DFT results

| Compound | Case | Method | Remark | Initial-state contribution to the O 1s binding energy shift from the average over O atoms in the defect-free film [eV] | O 1s binding energy shift without final-state effects, relative to the same atom in the absence of the defect [eV] |
|---|---|---|---|---|---|
| melt-quenched amorphous InGaZnO4 (quench rate 270 K/ps) | O atom (of a hydroxyl; neighbours In at 2.15 Å (which has 6 O), In at 2.23 Å (5 O); H at 0.963 Å; 0.96 Å from the defect) at interstitial H (charge -1; as a hydroxyl; nearest metals In at 2.7 Å, In at 2.8 Å, Ga at 3.2 Å, In at 3.5 Å and Zn at 3.5 Å) | DFT (r2SCAN) | not checked against measurements; a learned potential made the glass; it may ionize in a larger cell; metals trap two of the electrons, and in HSE06 such forms are almost never as stable as charge +1; without the cell's charged background, about 0.2 eV higher per unit of positive charge; with the core hole its sign may differ | -0.11 | 1.03 |